## WC/HfO$_2$ (2.8 nm)/SiO$_2$ (0.4 nm) with 1 N in the oxygen plane and 3 Pd in the contact plane
Our DFT code (LDA) results
threshold voltage: 0.288 V
log10 gate leakage: -6.66 A/cm²
sheet carrier concentration in the channel: 6.76 10¹²/cm²
effective work function of the gate electrode (Φ$_m$,eff): 4.49 eV
work per unit area to separate the interface into two free surfaces: 3.64 J/m²

## TiN on 2.9 nm HfO2 and 0.4 nm SiO2, cap plane with 1 Al and 1 Y, contact plane with 1 Pt and 1 Ru
drift-diffusion with the PBEsol/HSE06 barrier results
threshold voltage: 0.511 V
sheet carrier concentration in the channel: 2.82 10¹²/cm²

## TiC on 1.8 nm HfO2 and 0.7 nm SiO2, cap plane with 1 Si, oxygen plane with 2 N
Our DFT code (PBE) results
threshold voltage: -0.112 V
effective work function of the gate electrode (Φ$_m$,eff): 4.09 eV
work per unit area to separate the interface into two free surfaces: 7.93 J/m²

## dielectric stack of 2.8 nm HfO$_2$ over 0.4 nm SiO$_2$ topped with MoC and containing 1 capping-plane aluminum and 1 oxygen-plane nitrogen atoms
Our DFT code (LDA) results
threshold voltage: 0.0314 V
log10 gate leakage: -5.36 A/cm²
effective work function of the gate electrode (Φ$_m$,eff): 4.24 eV
work per unit area to separate the interface into two free surfaces: 5.41 J/m²

## high-k/metal gate stack of HfN over 2.6 nm HfO$_2$ over 0.4 nm SiO$_2$ with 3 N incorporated in the oxygen plane
Our DFT code (r2SCAN) results
threshold voltage: -0.734 V
log10 gate leakage: -0.670 A/cm²
effective work function of the gate electrode (Φ$_m$,eff): 3.47 eV

## TaC electrode on a HfO$_2$/SiO$_2$ bilayer (2.5 nm/0.5 nm) with an oxygen plane containing 3 nitrogen and a contact plane containing 2 molybdenum and 2 ruthenium
VASP (PBE) results
threshold voltage: 0.0529 V
log10 gate leakage: -4.70 A/cm²
effective work function of the gate electrode (Φ$_m$,eff): 4.26 eV